When a neutral Rb monovacancy (V_{Rb}) (site 2 of 2) in ordered Rb0.8K0.2H (R-3m) (40-atom supercell, referenced to the pure elements) is calculated with r2SCAN+D4, the defect formation enthalpy ΔH_f is 3.40 eV. We ran r2SCAN+SOC on a neutral Si monovacancy (V_{Si}) (site 4 of 4) in Nb4IrPd3Si4 (Pm) (24-atom supercell, referenced to the pure elements) (remark: doubtful: it includes the strain energy of another functional's geometry) and found that its defect formation enthalpy ΔH_f is 2.99 eV. We ran DFT-HSE06 on a neutral Pt monovacancy (V_{Pt}) in A15 Ta3Pt (in the tantalum-rich limit, using a cell of 32 atoms) (remark: doubtful: it includes the strain energy of another functional's geometry) and found that its defect formation enthalpy ΔH_f is 3.44 eV. When a neutral Ba monovacancy (V_{Ba}) in ordered Ba0.5Sr0.5Ge (Pmc2_1) (32-atom supercell, referenced to the pure elements) is calculated with rev-vdW-DF2 (remark: doubtful: it includes the strain energy of another functional's geometry), the defect formation enthalpy ΔH_f is 2.17 eV. When a neutral native Y interstitial (Y_{i}) in Y5InSe4 (I4/m) (30-atom supercell, referenced to the pure elements) is calculated with r2SCAN+SOC (remark: doubtful: it includes the strain energy of another functional's geometry), the defect formation enthalpy ΔH_f is 4.81 eV. We ran PET-MAD-S 1.6 (machine-learned potential) on a neutral Pt interstitial in Sr2Ir3PtGa4 (P-4m2) (30-atom cell, from the pure elements) and found that its defect formation enthalpy ΔH_f is 1.63 eV. We ran PET-OMat-S (machine-learned potential) on a neutral Al-on-Ga antisite defect (Al_{Ga}) in In2GaAlSb4 (P-4m2) (32-atom supercell, referenced to the pure elements) and found that its defect formation enthalpy ΔH_f is -0.02 eV. We ran DFT-PBEsol on a neutral In-on-Se antisite in Zr4InC2Se (P-6m2) (32-atom cell, from the pure elements) and found that its defect formation enthalpy ΔH_f is 3.78 eV. We ran DFT (LDA) on a neutral Si monovacancy (V_{Si}) (site 4 of 6) in SnSi3C (Cm) (30-atom supercell, referenced to the pure elements) (remark: doubtful: this method may have relaxed the cell to another structure than the given one) and found that its defect formation enthalpy ΔH_f is -1.03 eV. We ran AM05 on a neutral As interstitial in AuAsTe (Pnma) (24-atom cell, from the pure elements) (remark: doubtful: it includes the strain energy of another functional's geometry) and found that its defect formation enthalpy ΔH_f is 0.95 eV. When a neutral C vacancy (site 3 of 5) in V2WTa2C5 (R3m) (40-atom cell, from the pure elements) is calculated with SevenNet-0 (machine-learned potential) (remark: doubtful: the cells may differ in a second way, such as a distortion that only some of them made, so their differences needn't come from the stated change), the defect formation enthalpy ΔH_f is 0.27 eV. When a neutral In vacancy (site 2 of 4) in In7AsSb6 (I-4m2) (28-atom cell, from the pure elements) is calculated with r2SCAN+SOC (remark: doubtful: it includes the strain energy of another functional's geometry), the defect formation enthalpy ΔH_f is 2.88 eV. When a neutral Ca monovacancy (V_{Ca}) (3-fold site) in Ca3Ir2B (C2/c) (24-atom supercell, referenced to the pure elements) is calculated with r2SCAN+SOC (remark: doubtful: it includes the strain energy of another functional's geometry), the defect formation enthalpy ΔH_f is 2.24 eV. We ran DFT-PBEsol on a neutral Sr vacancy in SrPdAg4 (P-6m2) (36-atom cell, from the pure elements) and found that its defect formation enthalpy ΔH_f is 3.39 eV. When a neutral O monovacancy (V_{O}) in Ra2CaSeO6 (Fm-3m) (40-atom supercell, referenced to the pure elements) is calculated with DFT-HSE06 (remark: doubtful: it includes the strain energy of another functional's geometry), the defect formation enthalpy ΔH_f is 3.04 eV. When a neutral Ag interstitial in Ag4Cu3 (R3m) (28-atom cell, Ag-rich) is calculated with N12 (remark: doubtful: it includes the strain energy of another functional's geometry), the defect formation enthalpy ΔH_f is 1.91 eV. We ran r2SCAN+SOC on a neutral C monovacancy (V_{C}) (site 1 of 2) in Zr8In2C3N3 (P-3m1) (48-atom supercell, referenced to the pure elements) (remark: doubtful: it includes the strain energy of another functional's geometry) and found that its defect formation enthalpy ΔH_f is 2.12 eV. When a neutral N vacancy in Ca3GeN (Pm-3m) (35-atom cell, from the pure elements) is calculated with DFT-r2SCAN, the defect formation enthalpy ΔH_f is 1.39 eV. We ran DFT-HSE06 on a neutral Pt-on-Co antisite defect (Pt_{Co}) in Sc2Co3Pt (R-3m) (24-atom supercell, referenced to the pure elements) (remark: doubtful: it includes the strain energy of another functional's geometry) and found that its defect formation enthalpy ΔH_f is -0.88 eV. We ran DFT-PBEsol on a neutral Co monovacancy (V_{Co}) (next to 8 Co and 4 Ni) in MnCo5Ni2 (P4/mmm) (32-atom supercell, referenced to the pure elements) and found that its defect formation enthalpy ΔH_f is 2.15 eV. When a neutral Zn-on-In antisite defect (Zn_{In}) in Mg5Zn2In (Fmmm) (32-atom supercell, referenced to the pure elements) is calculated with vdW-DF (remark: doubtful: it includes the strain energy of another functional's geometry), the defect formation enthalpy ΔH_f is -0.40 eV. When a neutral Ti vacancy (site 1 of 4) in Ti4TaRu3Cu2 (Cm) (30-atom cell, from the pure elements) is calculated with DFT-HSE06 (remark: doubtful: it includes the strain energy of another functional's geometry), the defect formation enthalpy ΔH_f is 3.14 eV. When a neutral Mg vacancy in CaMgAu2 (P4/mmm) (32-atom cell, from the pure elements) is calculated with SG4 (remark: doubtful: it includes the strain energy of another functional's geometry), the defect formation enthalpy ΔH_f is 1.89 eV. We ran r2SCAN+D4 on a neutral As-on-Al antisite defect (As_{Al}) in GaAl2BAs4 (Pmm2) (64-atom supercell, referenced to the pure elements) (remark: doubtful: it includes the strain energy of another functional's geometry) and found that its defect formation enthalpy ΔH_f is 2.86 eV.